DFT results

## monoclinic In₄PN₂Sb (space group Pm, #6)
DFT-LDA results
volume: 21.2 Å³ per atom

## monoclinic HgAg₂GeS₃Te (space group Cm, #8)
SevenNet-0 (machine-learned potential) results
volume: 26.0 Å³ per atom

## Mn2CoNi (space group I-4m2)
r²SCAN results
remark: doubtful: it relaxed to a cell whose proportions differ from the given one's by over 8%
volume: 12.4 Å³ per atom

## Na2CdSiSe4 (space group I-4)
r²SCAN results
static permittivity: 8.4

## rhombohedral Al₂CO (space group R3̄m, #166), under biaxial strain of +1.5% in the (101̄0) plane
HSE results
theoretical smallest direct gap: 1.539 eV

## hexagonal AlInCu₆ (space group P6̄m2, #187)
r²SCAN results
energy of formation: -0.08 eV per atom

## monoclinic Zn₆Te₅Se (space group Cm, #8)
HSE results
volume: 28.0 Å³ per atom

## monoclinic NbYO₄ (space group P2/c, #13)
r²SCAN results
lowest optical phonon at the zone centre (negative if imaginary): 138.4 cm⁻¹

## trigonal Zn₃HgMg₂Te₆ (space group P3m1, #156)
GGA-PBEsol results
bulk modulus: 43 GPa

## cubic Na₂KP (space group Fm3̄m, #225)
optPBE-vdW results
lowest optical phonon at the zone centre (negative if imaginary): 128.2 cm⁻¹

## Pb3Ge2Se2Te3 (space group R3m)
PET-OMAD-S (machine-learned potential) results
energy of formation: -0.31 eV per atom

## trigonal Zn₃Cd₃S₂Se₄ (space group P3m1, #156)
r²SCAN+rVV10 results
mean electron mass: 0.13 electron masses

## TaTiW8 (space group P-1)
r²SCAN results
energy of formation: -0.06 eV per atom

## orthorhombic ZrBa₆Te₃Se₅ (space group Fmm2, #42)
r²SCAN results
remark: without LO-TO splitting
top optical phonon: 170 cm⁻¹

## RhNiP (space group F-43m)
PET-OMat-S (machine-learned potential) results
longitudinal speed of sound in a polycrystal: 5.968 km/s
transverse speed of sound in a polycrystal: 2.762 km/s
elastic Debye temperature: 393.0 K

## orthorhombic LiTiB (space group Cmcm, #63)
PET-OMAD-S (machine-learned potential) results
energy of formation: -0.39 eV per atom